Computed values

[HISS] interstitial H in non-crystalline SnO2, structure 4, 156 atoms per cell (remark: a learned potential made the glass; the activation energy is too high, to judge by measurements on In-Ga-Zn oxides): long-range migration barrier from the deepest site (charge +1) = 1.18 eV
[DFT-r2SCAN] interstitial hydrogen in amorphous indium hafnium oxide (In:Hf = 5:1), structure 4, 155 atoms per cell (remark: a learned potential made the glass; the activation energy is too high, to judge by measurements on In-Ga-Zn oxides): long-range migration barrier from the deepest site (charge +1) = 1.28 eV
[HISS] interstitial H in amorphous InGaZnO4 of low density (5.24 g/cm³), 168-atom sample no. 8 (remark: a learned potential made the glass; the activation energy is too high, to judge by measurements): long-range migration barrier from the deepest site (charge +1) = 1.63 eV
[DFT-r2SCAN] interstitial hydrogen in amorphous indium tungsten oxide (In:W = 14:1), structure 2, 156 atoms per cell (remark: a learned potential made the glass; the activation energy is too high, to judge by measurements on In-Ga-Zn oxides): long-range migration barrier from the deepest site (charge +1) = 1.02 eV